Calculated properties

rev-vdW-DF2 predicts that Co(CO)2 adsorbed on the mixed aluminum/cobalt-terminated (110) face of CoAl already covered with 6.6 Al(CH3) species per square nanometer (0.91 nm² of surface per periodic cell) (remark: the layer rearranges into a higher form than its reference, and a lower one may exist; an adsorbed state may be short-lived) has a net Bader charge of the adsorbate of -1.67 e, an adsorption-induced work function change of 0.55 eV and a highest harmonic wavenumber of the adsorbate of 1935 cm⁻¹. r2SCAN+rVV10 predicts that H2 on an unpassivated rutile TiO2(110) surface (non-dissociative adsorption, θ = 0.87 nm⁻²) has a net Bader charge of the adsorbate of 0.02 e and a ΔE_vac on adsorption of -0.12 eV. rev-vdW-DF2 predicts that TaBr5 adsorbed on I-precovered (6.5 nm⁻²) Si-terminated TaSi2(10-12) (1.53 nm² of surface per periodic cell) (remark: the surface itself rearranges; an adsorbed state may be short-lived; the search may have missed a lower arrangement of the layer) has a net Bader charge of the adsorbate of -0.07 e, an adsorption-induced work function change of -0.06 eV and a highest harmonic wavenumber of the adsorbate of 272 cm⁻¹. rev-vdW-DF2 gives SiH3 on the Si-terminated CoSi2(111) surface bearing 1.3 N,N′-diisopropylacetamidinate ligands per nm² (1.49 nm² cell, iPr-amd: N,N'-diisopropylacetamidinate) a net Bader charge of the adsorbate of -0.20 e, an adsorption-induced work function change of -0.01 eV and a highest harmonic wavenumber of the adsorbate of 2083 cm⁻¹. r2SCAN+rVV10 gives ZnEt2 adsorbed on bare rutile GeO2(110) (non-dissociative adsorption, θ = 0.93 nm⁻²) (remark: at best metastable, as a reacted form is lower in r2SCAN+rVV10) a net Bader charge of the adsorbate of 0.18 e and a ΔE_vac on adsorption of -0.49 eV. rev-vdW-DF2 gives an adsorbed Ni atom on the Si-terminated NiSi2(111) surface precovered with 5.2 Cl atoms/nm² (1.15 nm² of surface per periodic cell) a net Bader charge of the adsorbate of -0.26 e, an adsorption-induced work function change of -0.04 eV and a highest harmonic wavenumber of the adsorbate of 218 cm⁻¹. rev-vdW-DF2 predicts that HfCp2N adsorbed on Hf/N-terminated HfN(100) (remark: an adsorbate's ring lies on the surface, and has nearly left its metal) has a net Bader charge of the adsorbate of -1.34 e, a ΔΦ (after minus before adsorption) at one adsorbate per 1.54 nm² of 0.17 eV and a highest harmonic wavenumber of the adsorbate of 3150 cm⁻¹. rev-vdW-DF2 predicts that Ir(100) with adsorbed CH3C(C)(O)O has a net Bader charge of the adsorbate of -0.97 e, a ΔΦ (after minus before adsorption) at one adsorbate per 1.19 nm² of -0.24 eV and a highest harmonic wavenumber of the adsorbate of 3045 cm⁻¹. r2SCAN+rVV10 gives SF6 adsorbate on θ-TaN(0001) with 100% NH occupancy of the next N layer sites (non-dissociative adsorption, θ = 1.12 nm⁻²) (remark: an idealized termination; at best metastable, as a reacted form is lower in r2SCAN+rVV10) a net Bader charge of the adsorbate of -0.03 e and a work function change upon adsorption of 0.02 eV. rev-vdW-DF2 gives SiH3SiH2 adsorbed on Si-terminated NbSi2(10-12) precovered with 16.9 Nb per nm² (1.53 nm² cell) (remark: the surface itself rearranges; the layer rearranges into a lower form than its reference; an adsorbed state may be short-lived; the layer is metastable) a net Bader charge of the adsorbate of -0.91 e, an adsorption-induced work function change of 0.06 eV and a highest harmonic wavenumber of the adsorbate of 2152 cm⁻¹. r2SCAN+rVV10 gives O3 on Cl-precovered Cu(100) c(2×2) (0.5 ML Cl, fourfold hollow sites) (non-dissociative adsorption, θ = 0.99 nm⁻²) (remark: at best metastable, as a reacted form is lower in r2SCAN+rVV10; a bond of the surface opens) a net Bader charge of the adsorbate of -1.05 e and a work function change upon adsorption of 0.62 eV. rev-vdW-DF2 predicts that RuCl2(CO)3 adsorbed on Ru/Si-terminated CsCl-type RuSi(110) precovered with 3.1 N(CH3)2 per nm² (0.97 nm² of surface per periodic cell) (remark: the surface itself rearranges) has a net Bader charge of the adsorbate of -1.37 e, an adsorption-induced work function change of 1.14 eV and a highest harmonic wavenumber of the adsorbate of 2009 cm⁻¹.